First-principles data

formula, symmetry, method, Hund's coupling J in the frontier d bands by constrained RPA [eV], ratio of the cost of moving an electron between two ions to its orbitals' spread by hopping, ratio U/W of the frontier d bands by constrained RPA, repulsion U in the frontier d bands by constrained RPA [eV]
corundum-type O3V2, No. 167, constrained RPA (on r²SCAN's bands without spin), 0.45, 0.91, 1.34, 3.6